Calculated properties

r2SCAN+rVV10 + harmonic transition-state theory on rescaled rev-vdW-DF2 geometries and vibrations run on inward diffusion of F at the Sc-terminated ScSi(010) surface, axes c < a < b, the most weakly bound atom of an adsorbed layer of 5.2 F atoms/nm² (3 per cell), with the others left on the surface, from its most stable site on the surface to that up to 2.15 Å deep (remark: not checked against measurements; a lower route may have been missed; the saddle leads to a state with another adatom moved) finished: common logarithm of the first-order rate constant (s⁻¹) at 200 °C = -21.3, common logarithm of the first-order rate constant (s⁻¹) at 300 °C = -15.5, common logarithm of the first-order rate constant (s⁻¹) at 400 °C = -11.5
LAK on r2SCAN geometries run on non-crystalline In–Ga–Zn oxide with [In]:[Ga]:[Zn] = 1:3:2, O atom (bonded to 2 Ga and 1 Zn at 1.84 to 1.98 Å), no defects, quench #6 (remark: such values missed their lab check; a learned potential made the glass) finished: ¹⁷O quadrupole coupling constant (C_Q) = 4.25 MHz
B3LYP-D4/C-PCM run on first intermediate in the aqueous cleavage of the Hf-N bond of HfF3-NH2 (a cluster model of the oxidised surface of a nitride of Hf) by HF2⁻, 3 further explicit waters, etchant at 1 mol/L, a path on which the metal first binds the new group; at this point: with the bond whole and a new group other than water on the metal finished: Hf–N(leaving group) distance = 2.365 Å, Hf–O distance to the incoming group = 2.156 Å, ∠(new ligand–central atom–leaving group) = 85 degrees
DD-RSH-CAM run on ordered AlSb0.125As0.875 (space group F-43m, #216), Al-site vanadium, ordered alloy, 16e, local environment 3As+1Sb, average bond 2.49 Å (remark: this method missed its lab check) finished: maximum stable charge state = 0.00 e, lowest charge state that is stable = -1 e
LAK on r2SCAN geometries run on amorphous InZnO_x (In/Zn = 1/1), O atom (bonded to 2 In and 2 Zn; 3.11 Å from the defect) at an O vacancy holding one H (charge +1; as H on metal; the missing O was bonded to 1 In and 2 Zn; nearest metals Zn at 1.7 Å, Zn at 1.9 Å, In at 2.2 Å, Zn at 3.3 Å and Zn at 3.5 Å) (remark: such values missed their lab check; a learned potential made the glass) finished: ¹⁷O quadrupole coupling constant (C_Q) = 1.28 MHz
HSE06 on r2SCAN geometries run on amorphous In-Ga-Zn oxide (In:Ga:Zn = 3:2:1), O atom (bonded to 2 In, 1 Ga and 1 Zn; 3.84 Å from the defect) at an O vacancy (charge 0; the missing O was bonded to 1 In, 1 Ga and 2 Zn; nearest metals In at 1.7 Å, Zn at 1.9 Å, Zn at 2.2 Å, Ga at 2.6 Å and In at 3.6 Å) (remark: such values missed their lab check; a learned potential made the glass; includes a lasting rearrangement of the glass) finished: ¹⁷O quadrupole coupling constant (C_Q) = -2.86 MHz
DFT (r2SCAN) run on near-interfacial O vacancy in the HfO2/GaAs(001) heterostructure (Ga-terminated substrate), 0.4 Å into the amorphous HfO2 from interface 2, the lower cation-terminated (001) face of GaAs against HfO2, at a site bonded to 2 Ga + 1 Hf (remark: one site in one model; one charge is only metastable; a lower structure may be missing; the same calculation in HSE06 missed its lab check) finished: (+2/0) charge transition level above the VBM of GaAs = -0.18 eV
rev-vdW-DF2 run on Si(111)–OH at 100% coverage of the Si atop sites, band of the O-H stretch of weakly hydrogen-bonded OH bonded to Si (one mode per cell) at the reacting site after the step O-H* + MoO2Cl2 → O-MoO2Cl* + HCl, 1.2 nm² per periodic cell (remark: an idealized termination; the product may have lower forms) finished: average length of the bonds undergoing the stretching vibration = 0.976 Å